Computed values

a-HfO2 functionalized with OH at 6.7 groups/nm², C atom (bonded to 2 H, N and C; one of 3 alike) of intact adsorbed NEt3, surface concentration Γ = 0.84 nm⁻² | PBEsol ΔSCF on r²SCAN+rVV10 geometries (remark: its lab check passed, but had no case like this; one small patch, and a learned potential made the glass) | C 1s core-level binding energy (CLBE, from the surface's pre-adsorption vacuum level, aligned to one measured peak) 290.00 eV
a-SiO2 functionalized with OH at 4.1 groups/nm², C atom (in a molecule with no bond to the surface; bonded to O and 2 C; one of 2 alike) of intact adsorbed acetylacetone (enol), surface concentration Γ = 0.69 nm⁻² | PBEsol ΔSCF on r²SCAN+rVV10 geometries (remark: its lab check passed, but had no case like this; one small patch, and a learned potential made the glass; the surface is metastable, as it has a lower form) | C 1s core-level binding energy (CLBE, from the surface's pre-adsorption vacuum level, aligned to one measured peak) 292.85 eV
bare (0001) face of beta-Si3N4, C atom (in C9H24HfN3; bonded to 3 H, N and Hf) of the adsorbed product of the step Hf(NEtMe)4 → Hf(NEtMe)3* + NEtMe*, surface concentration Γ = 0.67 nm⁻² | r²SCAN ΔSCF on r²SCAN+rVV10 geometries (remark: its lab check passed, but had no case like this; the surface is metastable, as it has a lower form; the product may have lower forms) | C 1s core-level binding energy (CLBE, from the surface's pre-adsorption vacuum level, aligned to one measured peak) 292.68 eV
hydroxylated α-Al2O3(0001) (15.3 bridging OH/nm²), C atom (in C2H6Al; bonded to 3 H and Al; C-Al 1.99 Å) of the adsorbed product of the step O-SiMe3* + Al2Me6 → O-Al2Me5* + SiMe4 (earlier: SiMe3(NMe2) binds at O-H and loses NMe2 as HNMe2), surface concentration Γ = 0.73 nm⁻² | r²SCAN ΔSCF on r²SCAN+rVV10 geometries (remark: its lab check passed, but had no case like this; the product may have lower forms) | C 1s core-level binding energy (CLBE, from the surface's pre-adsorption vacuum level, aligned to one measured peak) 287.70 eV
bare (0001)-oriented ruthenium surface, C atom (in C12H10Mo; bonded to H, 2 C and Mo; one of 7 alike) of reacted Mo(C6H6)2 (split into C12H10Mo (on Ru) and 2 × H (on Ru)), surface concentration Γ = 0.99 nm⁻² | PBEsol ΔSCF on r²SCAN+rVV10 geometries (remark: its lab check passed, but had no case like this; other products may be lower) | C 1s core-level binding energy relative to EF (calibrated against one experimental peak) 284.78 eV
hydroxylated wurtzite ZnO(0001), with 5.6 bridging OH per nm², C atom (in C2H5S; bonded to 2 H, C and S) of the adsorbed product of the step OH* + EtSH → SEt* + H2O, coverage 0.92 per nm² | r²SCAN ΔSCF on r²SCAN+rVV10 geometries (remark: its lab check passed, but had no case like this; the slab has an unscreened polarization field; the slab's own field lowers the top's lines by roughly 0.2 eV against the substrate's; the product may have lower forms) | C 1s core-level binding energy (CLBE, from the surface's pre-adsorption vacuum level, aligned to one measured peak) 288.87 eV
clean RuAl(110) surface, C atom (bonded to 3 H and N; one of 2 alike) of intact adsorbed SiH3(NMe2), surface concentration Γ = 1.00 nm⁻² | r²SCAN ΔSCF on r²SCAN+rVV10 geometries (remark: its lab check passed, but had no case like this; at best metastable, as a reacted form is lower) | C 1s core-level binding energy relative to EF (calibrated against one experimental peak) 285.80 eV
dimerized Si(100) (2×1) with a monolayer of H, one on each dimer atom, C atom (in C9H17HfN2; bonded to H, 2 C and Hf; one of 5 alike) of the adsorbed product of the step Si-H* + HfCp(NMe2)3 → Si-Hf(C5H5)(NMe2)2* + HNMe2, surface concentration Γ = 0.85 nm⁻² | r²SCAN ΔSCF on r²SCAN+rVV10 geometries (remark: its lab check passed, but had no case like this; the product may have lower forms) | C 1s core-level binding energy (CLBE, from the surface's pre-adsorption vacuum level, aligned to one measured peak) 289.60 eV
bare (110)-oriented molybdenum surface, C atom (in C4H4S; bonded to H and 2 C, and to Mo of the surface; C-C 1.43 Å, C-surface Mo 2.59 Å) of reacted thiophene (rearranged), surface concentration Γ = 0.89 nm⁻² | r²SCAN ΔSCF on r²SCAN+rVV10 geometries (remark: its lab check passed, but had no case like this; other products may be lower) | C 1s core-level binding energy relative to EF (calibrated against one experimental peak) 284.56 eV
adsorbate-free Ge(100) with buckled Ge-Ge dimers in a p(2×2) arrangement, C atom (in C2H6Ga; bonded to 3 H and Ga; one of 2 alike) of reacted GaMe3 (split into C2H6Ga (on Ge) and CH3 (on Ge)), surface concentration Γ = 0.78 nm⁻² | r²SCAN ΔSCF on r²SCAN+rVV10 geometries (remark: its lab check passed, but had no case like this; other products may be lower) | C 1s core-level binding energy (CLBE, from the surface's pre-adsorption vacuum level, aligned to one measured peak) 288.66 eV
bare (111)-oriented iridium surface, C atom (in C5H5Co; bonded to H, 2 C and Co; one of 5 alike) of reacted CoCp(CO)2 (split into C5H5Co (on Ir) and 2 × CO (on Ir)), surface concentration Γ = 0.98 nm⁻² | r²SCAN ΔSCF on r²SCAN+rVV10 geometries (remark: its lab check passed, but had no case like this; other products may be lower) | C 1s core-level binding energy relative to EF (calibrated against one experimental peak) 284.06 eV
gaseous isopropoxodimethylaluminium (AlMe2(OiPr)), C atom (bonded to 3 H and Al; one of 2 alike), isolated molecule | HSE06 ΔSCF on r²SCAN+rVV10 geometries (remark: its lab check passed, but lacked some of these elements) | C 1s CEBE (vs. vacuum, calibrated to one measured line) 289.57 eV | XPS chemical shift of C 1s vs. C bonded to 4 H in CH4(g) -1.27 eV
bare C54-TiSi2(001), C atom (bonded to 3 H and Si; one of 3 alike) of intact adsorbed SiHMe3, coverage 0.64 per nm² | RPBE ΔSCF on r²SCAN+rVV10 geometries (remark: its lab check passed, but had no case like this; the thin slab distorts; the surface is metastable, as it has a lower form; at best metastable, as a reacted form is lower; the hole is probably overscreened in this small cell) | C 1s core-level binding energy relative to EF (calibrated against one experimental peak) 285.04 eV
clean TiN(100) surface, C atom (bonded to 2 H, O and C) of intact adsorbed BuOH, surface concentration Γ = 0.86 nm⁻² | r²SCAN ΔSCF on r²SCAN+rVV10 geometries (remark: its lab check passed, but had no case like this; the hole is probably overscreened in this small cell) | C 1s core-level binding energy relative to EF (calibrated against one experimental peak) 287.99 eV